otherwise chlorine-terminated Si(001)-2×1 surface, reaction GeH3SiH3(g) → GeH2SiH3* + H* (dissociative adsorption) at the two atoms of one dimer (bare Si and bare Si), cell area 2.36 nm²; r2SCAN+rVV10 (remark: its k-points omit Γ, so the gap may be too wide); calculated thin-slab band gap including surface states before the reaction 1.17 eV; calculated energy gap of the thin slab including surface states at the reaction's saddle point 1.30 eV; calculated thin-slab band gap including surface states with the products adsorbed 1.85 eV
amorphous Si3N4 surface with 4.3 F/nm² and 4.3 NH/nm², etch step (*N)2(*NH)SiF + HF(g) + H2O(g) → (*N)(*NH)SiF2 + *NH + H2O(g) (HF breaking the Si-N back bond (to *N), with H2O as the proton's relay), 1.16 nm² slab cell, reaction at the Si with starting bonds of 1.59 Å to F and 1.69, 1.80 and 1.84 Å to N, of which the 1.80 Å one is cleaved; HSE06-D3(BJ)//r2SCAN+rVV10 (remark: a ligand bridges two atoms, which the equation doesn't show; its edge-sharing tetrahedra may be unusually reactive; one patch of a glass that a learned potential made; one site of one small amorphous model; the surface is metastable, as it has a lower form); calculated electronic band gap of the thin slab model at the end of the step, including surface states, with any evolved gas removed 5.12 eV; position of the slab's highest occupied electronic level after the step and loss of any gaseous product (vacuum level set to zero) -7.04 eV; lowest unoccupied eigenvalue of the reacted slab, referenced to the vacuum level, with no gas-phase products present -1.92 eV